Simulation summary

r²SCAN predicts that orthorhombic AlGaPt<sub>4</sub>Sc<sub>2</sub> [Amm2] (remark: metallic, and in good metals electrons carry most of the heat) has a bulk over shear modulus of 3.10, a longitudinal sound speed of 4.34 km/s, a transverse sound speed of 2.06 km/s, a mean sound speed of 2.32 km/s, a Debye temperature of 271 K and a minimum lattice thermal conductivity of 0.73 W/(m K). r²SCAN predicts that orthorhombic GaLa<sub>12</sub>Si<sub>5</sub> [Immm] (remark: metallic, and in good metals electrons carry most of the heat) has a bulk over shear modulus of 2.01, a longitudinal sound speed of 3.52 km/s, a transverse sound speed of 1.93 km/s, a mean sound speed of 2.15 km/s, a Debye temperature of 205 K and a minimum lattice thermal conductivity of 0.42 W/(m K).